[r²SCAN+rVV10] one S atom on freestanding graphene with a single-ring hole passivated by 6 F atoms, one on each rim atom (remark: the atom probably desorbs more easily than it passes): ZPVE correction to the penetration barrier from the adsorption site = -0.01 eV